At the r2SCAN meta-GGA level, Nb$_{12}$CuAl$_{3}$ (space group Pmmm, No. 47) shows a spectral width of the hyperbolic regime of 0.00 eV and an average interband ε₂ between 800 and 2500 nm of 57.
At the r2SCAN meta-GGA level, CaNi$_{2}$Si$_{2}$ (space group I4/mmm, No. 139) shows an E$_{f}$ of -0.65 eV per atom.
At the r2SCAN meta-GGA level, YMg$_{2}$CBi (space group P4/mmm, No. 123) shows a nearest-neighbour Mg–C distance of 2.25 Å, a nearest-neighbour Y–C distance of 2.49 Å and a nearest-neighbour Y–Bi distance of 3.18 Å.
At the r2SCAN meta-GGA level, Cs$_{3}$CuSn$_{4}$ (space group Pmmn, No. 59) shows an energy above the convex hull of 8 meV per atom, an E$_{coh}$ of 2.69 eV per atom, a crystallographic density D$_{x}$ of 4.53 g/cm^3 and a formation enthalpy with spin-orbit coupling of -0.318 eV per atom.
At the r2SCAN meta-GGA level, K6Ti2O7 (space group P21/c) shows an average Bader charge of K of 0.83 e, an average Bader charge of Ti of 2.14 e and an average Bader charge of O of -1.33 e.
According to r²SCAN + SOC, RaBe$_{3}$O$_{4}$ (space group P-62c, No. 190) has a r2SCAN band gap with spin-orbit coupling of 4.09 eV.
According to r²SCAN+rVV10, C$_{7}$H$_{3}$OClF$_{2}$ (space group P-1, No. 2) has an energy above the convex hull of 282 meV per atom, an E$_{coh}$ of 5.21 eV per atom and a crystallographic density D$_{x}$ of 1.83 g/cm^3.
At the r2SCAN meta-GGA level, La$_{4}$PtAg (space group F-43m, No. 216) (remark: metallic, and in good metals electrons carry most of the heat) shows a bulk/shear modulus ratio of 3.60, a longitudinal acoustic velocity of 2.86 km s⁻¹, a S-wave velocity V$_{S}$ of 1.29 km s⁻¹, an average elastic wave velocity v$_{m}$ of 1.45 km s⁻¹, a T$_{Debye}$ of 139 K and a minimum lattice thermal conductivity of 0.31 W/mK.
According to r2SCAN meta-GGA, CaAgIn$_{3}$ (space group I4mm, No. 107) has a volume-specific absorption cross-section σ$_{abs}$/V of a small sphere in H₂O (400–700 nm) of 12 μm²/μm³ and a volume-specific absorption cross-section σ$_{abs}$/V of a small sphere in H₂O (700–1350 nm) of 4.3 μm²/μm³.
According to r2SCAN meta-GGA, SrCu2Si (space group Cmcm) has a per-atom electron population of the occupied Cu(3d) states of 9.8, a barycentre of the filled part of the Cu 3d band referenced to the Fermi energy of -3.23 eV, a per-atom electron population of the occupied Si(3p) states of 3.6 and a barycentre of the filled part of the Si 3p band referenced to the Fermi energy of -2.79 eV.
At the r2SCAN meta-GGA level, Hf$_{4}$Co$_{2}$In$_{4}$Sn (space group P2/m, No. 10) shows an electronic density of states at the Fermi level N(E$_{F}$) of 0.37 per eV per atom.
According to r2SCAN meta-GGA, LaCu$_{3}$Ga$_{2}$ (space group P6$_{3}$/mmc, No. 194) has a plasma frequency ω$_{p}$ of 4.85 eV, a v$_{F}$,rms of 5.88 ×10⁵ m/s, a product of resistivity and mean free path of 13.0 ×10⁻¹⁶ Ω m², a smallest intraband plasma frequency of 4.14 eV, a largest intraband plasma frequency of 5.16 eV and a ρ × λ (best axis) of 11.8 ×10⁻¹⁶ Ω m².